Calculated properties

Calculations on CoKO2 [#129] (+1% biaxial strain in the (001) plane) with LDA (remark: not the ground state) yield a highest spin magnetic moment among all atomic sites of 2.828 μ_B.
With r2SCAN+D4, we obtain for CdCl4Na2 [#65] a formation energy from the elements of -1.83 eV atom⁻¹.